First-principles data

Within r2SCAN+rVV10, against HSE06's band edges, interstitial chlorine (Cl_{i}) in AgGaTeSe (I212121, no. 24) is found to have a depth of the donor charge transition level from the CBM of 0.62 eV, an acceptor transition level relative to the valence band maximum of 0.70 eV and a depth of the defect's deepest level from the nearer band edge of 0.62 eV.
Within r2SCAN+rVV10, the (0001) surface of Sc2S (R-3m) is found to have a surface energy of 1.4 J m-2.
Within HSE06, CsLa3O5 (Pnma, no. 62) is found to have a magnetic moment per atom of 0.0 μB/atom.
Within r²SCAN, CsCl-type TiRe (1 1 1) is found to have a work function Φ of 4.1 eV.
Sc5Se7 (P-1, no. 2) was studied in r2SCAN+rVV10, where its direction-averaged CLTE at 300 K (full QHA with r2SCAN) equals 12.8 10⁻⁶/K and its absolute ratio of negative- to positive-Grüneisen mode contributions to thermal expansion at 300 K, calculated with r²SCAN equals 0.00 %.
Within LDA, WAlSi (P3212, no. 153) is found to have a shear modulus of 139 GPa and a modulus of elasticity of 343 GPa.
Within r²SCAN, CoZr32Te31 (Cm) is found to have an average volume per atom of 25 Å^3/atom.
Within r²SCAN, Sc6GeTe5 (P-62m, no. 189) is found to have an average surface energy of the equilibrium crystal shape of 0.76 J m-2, a surface area fraction of the dominant form on the equilibrium crystal shape of 51 %, a Wulff shape flatness of 1, a particle elongation (Gibbs–Wulff construction) of 1.38, a Wulff crystal sphericity of 0.93 and an E_f of a 5 nm nanoparticle of -1.154 eV atom⁻¹.
Within r2SCAN+rVV10, Cd3O2Cl2 (P21/c, no. 14) is found to have a shear modulus of 22 GPa and a modulus of elasticity of 61 GPa.
Sn5Te6 (R-3m, no. 166) was studied in r²SCAN, where its minimum site-exchange energy of two unlike atoms equals 1.20 eV.
ThPdSi (I41md, no. 109) was studied in r²SCAN, where its magnetic moment per atom equals 0.0 μB/atom.
K24Ag7LaF48 (P-1, no. 2) was studied in r²SCAN, where its enthalpy of formation equals -2.5 eV atom⁻¹.
BaGa(BO3)F2 (P63/m, no. 176) was studied in DD-r2SCANH with spin-orbit coupling, where its calculated electronic band gap equals 9.4 eV.
Within r²SCAN, LaPtSi (2 1 0) (P213, no. 198) is found to have a surface energy of 1.3 J m-2.
Within RPBE, half-Heusler MgCuBi (1 1 0) is found to have an O adsorption energy (RPBE) of -0.24 eV.
Within r²SCAN, Mn2FeCo (F-43m, no. 216) is found to have an average volume per atom of 13 Å^3/atom.
Within r²SCAN, the (001) surface of NbWSi (Pnma) is found to have a surface energy of 2.6 J m-2.
Within HSE06, GaSiO3 (P1) is found to have a calculated electronic band gap of 4.4 eV.
CuTaO3 (R-3c, no. 167) (elements: metals) was studied in r²SCAN, where its minimum site-exchange energy of two unlike atoms equals 1.45 eV.
Within r2SCANh, LiCu7Ga8O16 (C2/m, no. 12) is found to have an enthalpy of formation of -1.6 eV atom⁻¹.
Within r2SCAN+rVV10, Ge4TeSe3 (Pmn21) is found to have a crystal density of 5.62 g/cm^3, a formation energy with respect to competing phases of 69 meV/atom and a cohesive energy of the solid of 3.49 eV atom⁻¹.
Within r2SCAN+rVV10, Ag2PbHgSe2S2 (C2, no. 5) is found to have a bulk elastic modulus of 40 GPa.
Within r²SCAN, Ba3PdAs2 (10-11) (R-3m, no. 166) is found to have a surface energy of 0.6 J m-2.
ZnBeSe2 (I-42d) was studied in r²SCAN, where its electronic dielectric permittivity εel (r2SCAN meta-GGA) equals 6.00.
Sc5Ge2 (1 1 1) (C2/c, no. 15) was studied in r2SCAN+rVV10, where its surface energy equals 1.5 J m-2.
Within r2SCAN+rVV10, Sr4SnN4 (P-1, no. 2) is found to have a bulk elastic modulus of 77 GPa.
Y2CS (P63/mmc, no. 194) was studied in r²SCAN, where its calculated electronic band gap equals 0.3 eV.
Within r²SCAN, a neutral nitrogen-site vacancy (V_{N}) in Ti8C2N3 (C2/m, no. 12) (N-rich) is found to have an energy of formation of 4.5 eV.
Within r2SCAN+U, NiS2O6F2 (P-3, no. 147) is found to have a crystal density of 2.91 g/cm^3 and a formation energy with respect to competing phases of -50 meV/atom.
Ga4SnSb2Te (1 0 2) (I-42m, no. 121) was studied in r²SCAN, where its surface energy equals 0.6 J m-2.
Within r²SCAN, Y7In3N2 (Cmmm, no. 65) is found to have a bulk elastic modulus of 77 GPa.
Within the study of doping limits (r2SCAN+rVV10, against HSE06's band edges), zinc-blende BP (F-43m) is found to have an upper limit of the Fermi level under n-type doping, measured down from the CBM of -1.00 eV and a lowest Fermi level attainable by p-type doping, referenced to the VBM of -0.96 eV.